Computed values

ordered Mg₀.₂₅Zn₀.₇₅O (space group Pm), neutral V_O (site 1 of 4), 32-atom supercell, elemental reference states
functional: PBE+D3
remark: doubtful: it includes the strain energy of another functional's geometry
ΔEf: 4.03 eV

cobalt aluminum oxide (space group Fd-3m), neutral V_Al, 28-atom supercell, elemental reference states
functional: GGA-PBE
remark: doubtful: it includes the strain energy of another functional's geometry
ΔEf: 7.23 eV

tungsten titanium silicide WTi₃Si₄ (space group Pmm2), neutral V_W, 32-atom supercell, elemental reference states
functional: GGA-PBE
ΔEf: 1.70 eV

ordered Mg₀.₅Zn₀.₅O (space group R-3m), neutral Fᵢ, 28-atom supercell, elemental reference states
functional: DFT-LDA
ΔEf: 1.78 eV

MoSeTe (space group P-6m2), neutral V_Se, 24-atom supercell, elemental reference states
functional: DFT-LDA
remark: doubtful: it includes the strain energy of another functional's geometry
ΔEf: 3.65 eV

AgLa₃S₇Si (space group P6₃), neutral Arᵢ, 24-atom supercell, elemental reference states
functional: r²SCAN+rVV10
remark: doubtful: it includes the strain energy of another functional's geometry
ΔEf: 2.83 eV

ordered W₀.₅Mo₀.₅GeSi (space group Cm), neutral Ge_Si (next to 5 Ge, 2 Mo and 3 W), 36-atom supercell, elemental reference states
functional: r²SCAN
remark: doubtful: it includes the strain energy of another functional's geometry
ΔEf: 0.52 eV

TiNbB4 (space group P6/mmm), neutral C interstitial, 24-atom cell, from the pure elements
functional: GGA-PBEsol
ΔEf: 5.88 eV

Ge₅Si (space group P2₁), neutral Ge_Si, 24-atom supercell, Ge-rich conditions
functional: PET-OMat-S (machine-learned potential)
ΔEf: 0.02 eV

half-Heusler TaFeSb (space group F-43m), neutral Fe vacancy, 24-atom cell, from the pure elements
functional: SevenNet-l3i5 (machine-learned potential)
ΔEf: 1.92 eV

gallium aluminum antimonide GaAl₂Sb₃ (space group P3m1), neutral Sb_Al (site 4 of 4), 36-atom supercell, elemental reference states
functional: MACE-MPA-0 (machine-learned potential)
ΔEf: 1.08 eV

Ta₃Ti intermetallic (space group Fm-3m), neutral V_Ti, 32-atom supercell, Ti-rich conditions
functional: PET-OMAD-S (machine-learned potential)
ΔEf: 2.72 eV

MoAl₅ intermetallic (space group R-3c), neutral V_Mo, 48-atom supercell, Al-rich conditions
functional: PET-OMAD-S (machine-learned potential)
ΔEf: 1.62 eV

ordered Ga₀.₅Al₀.₅As (space group P3m1), neutral V_As (site 2 of 6), 36-atom supercell, elemental reference states
functional: PET-OMat-S+D3(BJ) (machine-learned potential)
ΔEf: 3.65 eV

ordered LiTa₀.₅Nb₀.₅O₃ (space group R3), neutral Li_Nb, 40-atom supercell, elemental reference states
functional: PET-OMat-S (machine-learned potential)
ΔEf: 11.21 eV

MoNbS₂Se₂ (space group P3m1), neutral S_Nb, referenced to the elemental phases, 24 atoms per supercell, biaxial ε∥ = -0.8% in (0001)
functional: GGA-PBE
remark: doubtful: it includes the strain energy of another functional's geometry
ΔEf: 4.77 eV

Bi₂GeSb₂Te₇ (space group P3m1), neutral V_Te (site 7 of 7), 48-atom supercell, elemental reference states
functional: DFT-LDA
remark: doubtful: it includes the strain energy of another functional's geometry
ΔEf: 1.70 eV

magnesium manganese telluride Mg₃MnTe₄ (space group P-4m2), neutral V_Mn, 32-atom supercell, elemental reference states
functional: PET-OMat-S (machine-learned potential)
ΔEf: 1.36 eV

ordered Sc₀.₅In₀.₅N (space group Amm2), neutral Sc_In (site 2 of 3), 24-atom supercell, elemental reference states
functional: WC
remark: doubtful: it includes the strain energy of another functional's geometry
ΔEf: -4.85 eV

ordered Ge₀.₇₅Si₀.₂₅ (space group P3m1), neutral V_Si, 36-atom supercell, Ge-rich conditions
functional: GGA-PBEsol
remark: doubtful
ΔEf: 2.26 eV

indium(III) nitride, neutral V_N, 36-atom supercell, In-rich conditions
functional: GGA-PBEsol
ΔEf: 1.50 eV

ordered Ge₁.₅Si₁.₅N₄ (space group Imm2), neutral Ge_Si (6-fold site), 28-atom supercell, elemental reference states
functional: GGA-PBE
ΔEf: 2.58 eV

molybdenum platinum silicide MoPt₂Si₃ (space group Pmc2₁), neutral V_Pt (5-fold site), 24-atom supercell, elemental reference states
functional: SevenNet-l3i5 (machine-learned potential)
ΔEf: 1.72 eV

ordered TiS₁.₅Se₀.₅ (space group P3m1), neutral V_S (site 3 of 3), 24-atom supercell, elemental reference states
functional: DFT-LDA
remark: doubtful: it includes the strain energy of another functional's geometry
ΔEf: 2.96 eV